Computed values

| Formula | Space group | System | Method | Work function φ [eV] |
|---|---|---|---|---|
| hexagonal CaCd2 | P63/mmc | (10-10) slab, 10.3 Å slab | GGA-PBEsol | 3.20 |
| trigonal In2AlPAs2 | P-3m1 | (10-10) slab, 13.4 Å slab | GGA-PBEsol | 4.51 |
| tetragonal Lu2BiO2 | I4/mmm | (101) slab, 3.6 Å slab | HSEsol | 3.82 |
| Y2HfGa2 | - | (100) slab, thickness ≈ 14 Å, indices referred to the ordered cell, Pb substituted for the outermost Ga | mTASK | 2.91 |
| NbO | - | (110) slab, thickness of about 10 Å, with substitution of the outermost Nb by Ta | vdW-DF2 | 3.42 |
| KPtF6 | - | (11-20) slab, roughly 7 angstroms thick | TASK | 8.75 |
| tetragonal Fr2WOCl5 | I4mm | (100) slab, 3.6 Å slab | GGA-PBEsol | 4.09 |
| tetragonal FeCoSn4 | I422 | (100) slab, 6.3 Å slab | GGA-PBEsol | 4.18 |
| cubic SrIrSi | P213 | (001) slab, 12.9 Å slab | r2SCAN+D3(BJ) | 2.84 |
| tetragonal Sc4RhGa3 | P4/mmm | (110) slab, 9.3 Å slab | r2SCAN+SOC | 3.91 |
| rhombohedral Ti2Ir3Sn2 | R3m | (11-20) slab, 8.8 Å slab | r2SCAN meta-GGA | 4.32 |
| monoclinic Pt2GeSi2 | P21/m | (010) slab, 5.4 Å slab | HSEsol+SOC | 4.71 |
| tetragonal Y3Ge2 | P4/mbm | (101) slab, 7.3 Å slab | r2SCAN meta-GGA | 3.14 |
| rhombohedral MnHgTe2 | R-3m | (11-20) slab, 7.6 Å slab | DFT-LDA | 4.71 |
| MnAlSi | I4mm | (110) surface, 4.2 Å film | GGA-PBEsol | 4.40 |
| PtFeO2 | R-3m | (11-20) surface, 8.3 Å film | HSE06 hybrid DFT | 4.20 |
| Pd2NiTe2 | Ibam | (010) surface, 22.5 Å film | r2SCAN+rVV10 | 4.64 |
| ScAl2 | P63/mmc | (10-10) surface, 9.2 Å film | DFT-LDA | 3.86 |
| CoAu2Zn5 | - | (100) slab, thickness ≈ 8 Å, indices referred to the ordered cell, Pt substituted for the outermost Au | r2SCAN meta-GGA | 4.52 |
| tetragonal MgLa4Cu | P4/mmm | (101) slab, 10.6 Å slab | EV93 | 2.49 |
| trigonal Rh2Pd7 | P-31m | (10-10) slab, 16.3 Å slab | optPBE-vdW | 4.95 |
| HfTi2Te6 | - | atomically thin sheet | MS1 | 4.86 |
| LaYIrGa | - | (010) slab, thickness ≈ 10 Å, indices referred to the ordered cell, Sn substituted for the outermost Ga | r2SCAN meta-GGA | 3.19 |
| tetragonal BaZnIn3 | I4mm | (100) slab, 4.7 Å slab | r2SCAN+rVV10 | 3.68 |